Computed values

FeI3O9 (space group No. 173), (10-10) surface plane, top layer O, then O, I and O, from the bulk band edges | r2SCAN | electron affinity 6.12 eV
wurtzite-stannite Cu2MgS4Si, (120) surface plane, top layer CuS, then Mg, S and S, from the bulk band edges | HSE06 | electron affinity 2.68 eV
ruarsite (RuAsS) (space group P21/c), (100) surface, ending in S over Ru, from the bulk band edges | r2SCAN | electron affinity 5.05 eV
MgS3Zn2 (space group No. 36), (110) surface plane, top layer MgZnS2, then MgZnS2, from the bulk band edges | r2SCAN | electron affinity 3.11 eV
AsP3Sn2Zn2 (space group No. 5), (100) surface plane, top layer a half layer of P, then ZnSn, from the bulk band edges | r2SCAN | electron affinity 4.32 eV
CsS2Sm (space group No. 166), (0001) surface plane, top layer a half layer of Cs, then S, from the bulk band edges | r2SCAN+rVV10 (remark: 4f levels left out) | electron affinity -0.28 eV
As3S6Sc (space group No. 11), (001) surface plane, top layer S (out of AsS2), then AsS (out of AsS2) and As, from the bulk band edges | r2SCAN+rVV10 | electron affinity 4.87 eV
Cr4CuFeS8 (space group No. 216), (110) surface plane, top layer a half layer of Cr2S4, then CuFeCr2S4, from the bulk band edges | r2SCAN | electron affinity 5.37 eV